Calculated properties

With RPBE-D3//r²SCAN+rVV10, we obtain for AlCl3 on Ge(100)-(2×1) with each dimer atom capped by a single H (molecular adsorption, coverage 0.78 nm⁻²) (remark: not checked against measurements) an adsorption energy with respect to 1/2 Al$_2$Cl$_6$(g) of -0.24 eV.

With ωB97M-V//r²SCAN+rVV10, we obtain for AlMe3 adsorbed on α-cristobalite SiO2(101) with 4.9 Si-CH3 per nm² (coverage 0.61 × 10¹⁴ cm⁻², molecular state) (remark: not checked against measurements) an adsorption energy referenced to half a gas-phase Al2Me6 dimer of 0.03 eV.

With rev-vdW-DF2//r²SCAN+rVV10, we obtain for AlMe2Cl adsorbed on AlN(10-10), with one F on each top Al and one H on each top N (coverage 1.08 per nm², intact) (remark: not checked against measurements) a binding energy relative to ½ (Me2AlCl)2 in the gas phase (negative = more stable than the free molecule) of -0.33 eV.

With RPBE-D3//r²SCAN+rVV10, we obtain for AlCl3 adsorbed on single-layer MoSe2 without a substrate (molecular adsorption, coverage 0.66 nm⁻²) (remark: not checked against measurements) an adsorption energy with respect to 1/2 Al$_2$Cl$_6$(g) of -0.28 eV.

With ωB97M-V//r²SCAN+rVV10, we obtain for the reaction GaCl(g) → GaCl* (adsorption of a growth species) on clean (10-10)-oriented GaN surface (1.32 nm² surface cell) (remark: not checked against measurements) a ΔE$_{ads}$ (negative when energetically favorable) of -2.08 eV.

With r²SCAN+rVV10, we obtain for one H2 molecule on free-standing monolayer h-BN with a single B vacancy (remark: r2SCAN+rVV10 missed its lab check on the few such cases measured; the molecule can also react with the sheet) an E$_{ads}$ (physisorption, negative = bound) of -0.057 eV.

With ωB97M-V//r²SCAN+rVV10, we obtain for AlMe2Cl adsorbed on bare β-Ga2O3(010) (coverage 0.73 × 10¹⁴ cm⁻², molecular state) (remark: not checked against measurements; the surface is metastable, as it has a lower form; at best metastable, as a reacted form is lower in r2SCAN+rVV10) a binding energy relative to ½ (Me2AlCl)2 in the gas phase (negative = more stable than the free molecule) of -2.43 eV.

Calculations on Me2AlCl on bare RuO$_2$(110) (coverage 0.85 × 10¹⁴ cm⁻², molecular state) with r²SCAN+rVV10 (remark: this method missed its lab check; partly dissociated, with a bond stretched by over 18%; the slab's magnetism is unchecked; the slab's magnetism is probably much exaggerated; at best metastable, as a reacted form is lower in r2SCAN+rVV10) yield a binding energy relative to ½ (Me2AlCl)2 in the gas phase (negative = more stable than the free molecule) of -2.29 eV.